{"formula": "InGa4AlNAs5", "sg": "Cm", "xc": "PET-OMat-S (machine-learned potential)", "bulk elastic modulus [GPa]": 65}
{"formula": "Na2HgTe", "sg": "Fm-3m", "xc": "PET-OMat-S (machine-learned potential)", "remark": "without LO-TO splitting", "highest Γ-point phonon frequency [cm-1]": 132}
{"formula": "BiGaF6", "sg": "R-3", "xc": "PBEsol", "minimum optical phonon frequency ω_min at the Γ point (imaginary modes negative) [cm-1]": 101.0}
{"formula": "TaNb3B3C", "sg": "Cm", "xc": "PBEsol", "bulk elastic modulus [GPa]": 292}
{"formula": "Au2Ga2SSe3", "sg": "C2", "xc": "PBEsol", "E_form [eV atom⁻¹]": -0.33}
{"formula": "CaScZn4", "sg": "Pmmm", "case": "-1% biaxial strain parallel to (001)", "xc": "r²SCAN", "length of lattice vector a [Å]": 3.305, "b-axis length [Å]": 4.348, "c [Å]": 7.735, "theoretical density [g/cm^3]": 5.177, "mean NN distance [Å]": 2.665, "minimum distance from Ca to its nearest neighbors [Å]": 3.057}
{"formula": "LiSnGaF6", "sg": "P312", "xc": "PET-MAD-S 1.6 (machine-learned potential)", "remark": "without LO-TO splitting", "highest Γ-point phonon frequency [cm-1]": 529}
{"formula": "WTiZrSnS8", "sg": "P-1", "xc": "SevenNet-l3i5 (machine-learned potential)", "E_form [eV atom⁻¹]": -0.89}